DFT results

PBEsol gives the (010) surface of Ge$_{2}$BiSbTe$_{5}$ (Cm) (12.3 Å slab) an electron affinity of 3.9 eV.

PBEsol predicts that a neutral missing O atom (next to 2 Ge and 1 Sn) in Ge$_{2}$SnSiO$_{8}$ (Immm) (simulation box of 36 atoms) has a mean outward shift of the defect site's first shell of neighbours of -0.180 Å and a largest shift of a host atom of 0.714 Å.

LDA predicts that SnSiGe$_{2}$ (P3m1) has a formation energy of 0.1 eV/atom.

LDA predicts that the (010) surface of TaW (Imma) (4.6 Å film) has a calculated band gap of 0.0 eV.

PBE gives Al$_{6}$Ni$_{2}$Rh$_{2}$PtIr (I4mm) a volume of 13 Å³/atom.

PBEsol predicts that Co3Cu (C2/m) has a net magnetic moment of 1.2 μB/atom.

PBEsol predicts that FeTeS (Pmn21) (remark: doubtful: the gap is so narrow that the bands may be inverted) has a mean electron effective mass of 1.40 m_e.

PBEsol predicts that GaAlY$_{2}$O$_{6}$ (R$\bar{3}$) has a calculated band gap of 4.6 eV.

RPBE predicts that a (10$\bar{1}$0)-cut slab of AlSc$_{2}$N$_{3}$ (~8 Å thick ({211} of the parent cubic lattice)) has an electron affinity of 3.0 eV.

LDA gives a two-dimensional (2D) nanosheet of PtSnSeS$_{3}$ an ionization energy of 5.9 eV.

PBEsol predicts that F substituting for O (next to 2 Si) in SnSiO4 (Cmmm) (under +1% of biaxial strain in the (001) plane ({001} on the underlying tetragonal axes), 12.5% F) has a calculated widest gap near the Fermi level of 1.338 eV and a calculated gap between filled and empty levels of 0.000 eV.

PBEsol predicts that Zr$_{3}$CN (R3c) has a formation energy of -1.2 eV/atom.